First-principles data

InGaAl2O6 (R3), -1.2% biaxial strain in the (10-10) plane
functional: LDA
total energy per atom referenced to zero strain: 3.426 meV per atom
average in-plane normal stress (+ tensile, − compressive): -4.842 GPa

W3Mo3B2P2 (Amm2), +1% biaxial strain in the (001) plane
functional: PET-MAD-S 1.6 (machine-learned potential)
total energy per atom referenced to zero strain: 3.063 meV per atom
average in-plane normal stress (+ tensile, − compressive): 3.867 GPa

ordered Ge1.5Si1.5N4 (R3), -2.4% uniaxial strain along [0001]
functional: MACE-MPA-0 (machine-learned potential)
total energy per atom referenced to zero strain: 7.654 meV per atom
uniaxial stress (tension positive): -9.669 GPa

CoAsP (P2_1), -3.6% biaxial strain in the (001) plane
functional: PET-OMat-S (machine-learned potential)
total energy per atom referenced to zero strain: 43.04 meV per atom
average in-plane normal stress (+ tensile, − compressive): -13.86 GPa

Sn2S3Se (Cm), +1.5% biaxial strain in the (100) plane, other dimensions held
functional: MACE-MPA-0+D3(BJ) (machine-learned potential)
total energy per atom referenced to zero strain: 5.246 meV per atom
average in-plane normal stress (+ tensile, − compressive): 2.328 GPa

MoW2S5Se (Cm), +1% uniaxial strain along [010]
functional: PET-MAD-S 1.6+D3(BJ) (machine-learned potential)
total energy per atom referenced to zero strain: 1.290 meV per atom
uniaxial stress (tension positive): 2.205 GPa

ordered PbTe0.75Se0.25 (Pm-3m), -2% uniaxial strain along [110]
functional: PET-MAD-S 1.6 (machine-learned potential)
total energy per atom referenced to zero strain: 1.324 meV per atom
uniaxial stress (tension positive): -0.650 GPa

Ir3Ru4 (P3m1), +1.5% uniaxial strain along [11-20]
functional: PBEsol
total energy per atom referenced to zero strain: 4.860 meV per atom
uniaxial stress (tension positive): 7.626 GPa
density of states within about 0.4 eV of the Fermi energy: 0.881 states/eV per atom

M'-yttrium tantalate (P2/c), -2.25% biaxial strain in the (001) plane, other dimensions held
functional: MACE-MPA-0 (machine-learned potential)
total energy per atom referenced to zero strain: 12.50 meV per atom
average in-plane normal stress (+ tensile, − compressive): -7.543 GPa

In3Cu5O4 (Cm), -2% biaxial strain in the (010) plane
functional: SevenNet-0 (machine-learned potential)
total energy per atom referenced to zero strain: 1.705 meV per atom
average in-plane normal stress (+ tensile, − compressive): -0.762 GPa

ordered Si3.5Ge1.5C2 (Imm2), -3.6% biaxial strain in the (001) plane, other dimensions held
functional: MACE-MPA-0 (machine-learned potential)
total energy per atom referenced to zero strain: 35.28 meV per atom
average in-plane normal stress (+ tensile, − compressive): -12.70 GPa

AlVAs2Br2 (I-4m2), +1% biaxial strain in the (001) plane
functional: MACE-MPA-0 (machine-learned potential)
total energy per atom referenced to zero strain: 1.787 meV per atom
average in-plane normal stress (+ tensile, − compressive): 1.177 GPa

RuHfSr2O6 (I4/m), +2.4% uniaxial strain along [110]
functional: SevenNet-l3i5 (machine-learned potential)
total energy per atom referenced to zero strain: 5.479 meV per atom
uniaxial stress (tension positive): 5.473 GPa

ordered Sn0.25Si0.25Ge0.5 (R3m), -0.5% biaxial strain in the (10-10) plane
functional: PET-OMat-S (machine-learned potential)
total energy per atom referenced to zero strain: 0.526 meV per atom
average in-plane normal stress (+ tensile, − compressive): -0.628 GPa

CuTlSe2 (I-42d), -2.25% biaxial strain in the (110) plane, other dimensions held
functional: PBE+D3(BJ)
total energy per atom referenced to zero strain: 10.36 meV per atom
average in-plane normal stress (+ tensile, − compressive): -3.042 GPa

ordered W0.5Mo0.5Si2 (P2), -1.5% biaxial strain in the (001) plane
functional: revPBE
remark: doubtful: it includes the strain energy of another functional's geometry
total energy per atom referenced to zero strain: 20.19 meV per atom

Al4IrPt3 (R3), +2% uniaxial strain along [0001]
functional: PET-MAD-S 1.6 (machine-learned potential)
total energy per atom referenced to zero strain: 3.691 meV per atom
uniaxial stress (tension positive): 3.977 GPa

Si2CN4 (Aea2), +2% biaxial strain in the (001) plane, other dimensions held
functional: PBE
total energy per atom referenced to zero strain: 14.49 meV per atom
average in-plane normal stress (+ tensile, − compressive): 8.534 GPa

HfSSe (R3m), +2.4% uniaxial strain along [1-100]
functional: PBE+D3(BJ)
total energy per atom referenced to zero strain: 4.815 meV per atom
uniaxial stress (tension positive): 2.873 GPa

ordered InAl0.5Ga0.5O3 (R3), +2.4% biaxial strain in the (0001) plane
functional: PET-OMAD-S+D3(BJ) (machine-learned potential)
total energy per atom referenced to zero strain: 15.14 meV per atom
average in-plane normal stress (+ tensile, − compressive): 9.201 GPa

AlGaO3 (Cm), +2.25% biaxial strain in the (001) plane
functional: MACE-MPA-0 (machine-learned potential)
total energy per atom referenced to zero strain: 11.33 meV per atom
average in-plane normal stress (+ tensile, − compressive): 7.664 GPa

GeSi2O6 (C222), -0.8% biaxial strain in the (001) plane
functional: PBE
remark: doubtful: it includes the strain energy of another functional's geometry
total energy per atom referenced to zero strain: 2.955 meV per atom

ordered BaZr0.5Ti0.5O3 (P4/mmm), +1% biaxial strain in the (001) plane
functional: rigid-ion Morse (force field)
total energy per atom referenced to zero strain: 2.774 meV per atom
average in-plane normal stress (+ tensile, − compressive): 3.165 GPa

Zn3SSe2 (I-4m2), -3% uniaxial strain along [001]
functional: MACE-MPA-0 (machine-learned potential)
total energy per atom referenced to zero strain: 2.744 meV per atom
uniaxial stress (tension positive): -1.249 GPa